Crystal  Space group  Case  Method  Density of states within about 0.4 eV of the Fermi level [states/eV per atom]
Au5Ag7  Pmm2  neutral Ag vacancy (site 2 of 5), 36-atom cell  r²SCAN+SOC  0.273